DFT results

When a defect pair of an oxygen-on-nitrogen substitution and the aluminum vacancy in AlN (charge -1, spin 1/2, about C1 symmetry, nucleus: Al with 4 N at 1.87 to 1.89 Å, 1.88 Å from the atom with the most spin) is calculated with HSE06 hybrid DFT (remark: the isotropic part lacks core polarization), the a_iso(²⁷Al) is -25.4 MHz and the ²⁷Al dipolar hyperfine coupling b (A∥ = a_iso + 2b) is 1.38 MHz.

We ran HSE06 hybrid DFT on a defect pair of a carbon-on-aluminum substitution and the aluminum vacancy in alpha-Al2O3 [R-3c] (charge -1, spin 1/2, about C1 symmetry, nucleus: Al with 6 O at 1.84 to 1.98 Å, 1.87 Å from the atom with the most spin) (remark: the isotropic part lacks core polarization) and found that its a_iso(²⁷Al) is -19.2 MHz and its ²⁷Al dipolar hyperfine coupling b (A∥ = a_iso + 2b) is 1.38 MHz.